Formula, System, Theory, Energy relative to the unstrained cell [meV/atom], "Mean in-plane stress, positive in tension [N/m]"
WSe2, "atomically thin sheet, +2% equibiaxial in-plane strain", GFN1-xTB (tight binding), 9.294, 2.288